DFT results

| compound | symmetry | system | theory | remark | result |
|---|---|---|---|---|---|
| the fifth transition state in the aqueous cleavage of the Si-N bond of Si(CH3)(NH2)2-NHSiH3 (a cluster model of SiCN) by HF2⁻ with NH4⁺ | - | 3 further explicit waters, etchant at 1 mol/L, its parts already together, associative path; at this point: H transfer | B3LYP-D4/C-PCM | - | length of the Si–N bond to the leaving group 2.048 Å; absolute value of the imaginary frequency 997 cm-1 |
| InAl3P4 | P-43m | F on P's site, an ordered alloy, with the pure elements as reservoirs | r2SCAN with HSE06 band edges | not checked against measurements | formation energy with the Fermi level at midgap -1.52 eV; defect charge state q (E_F at midgap) 0.00 e |
| Zr4Al3 intermetallic | P6/mmm, no. 191 | V_Zr-O_i complex, Zr vacancy on the 2d site | r2SCAN meta-GGA | only metastable, as the same atoms are lower as a pair | ΔV_rel, 189-site supercell -1.0 Å³; shortest defect–Zr distance 2.12 Å; O defect to vacant-site-center distance 1.63 Å; Bader charge of the O defect atom -1.37 e |
| Cl-covered Si(111) at 15.6 Cl atoms/nm², starting from the clean (2×2) reconstruction with adatoms and rest atoms | - | reaction 1/2 Cl2(g) → Cl(surface), cell area 1.53 nm² | rev-vdW-DF2//r2SCAN+rVV10 | r2SCAN+rVV10 missed its lab check on metals; a rebuilt layer, which a real surface needn't reach | coverage-averaged reaction energy, 0 → this coverage -1.89 eV; coverage-averaged reaction energy, 11.7 nm⁻² → this coverage -0.99 eV |